HfTiNbN3 in #156, (11-20)-oriented surface, 4.6 Å film
functional: BLYP
calculated electronic band gap: 0.00 eV